First-principles data

ErFe4Si2 (Pnnm) (spin-paired calculation) was studied in r²SCAN, where its density equals 8.30 g/cm³ and its states at Fermi level equals 1.443 per eV per atom.
Within r2SCAN+rVV10, Bi2O(SO2)S (Cmme) is found to have a density of 7.31 g/cm³, an energy above competing phases of 316 meV/atom, a cohesive energy of 3.67 eV/atom and a states at Fermi level of 0.07 per eV per atom.
Within r²SCAN, YNbO3 (P-1) is found to have a density of 5.97 g/cm³, an energy above competing phases of 62 meV/atom and a cohesive energy of 7.04 eV/atom.
Within r2SCAN+U, CuMn(CO3)2 (P21/c) is found to have a density of 4.04 g/cm³ and an energy above competing phases of 5 meV/atom.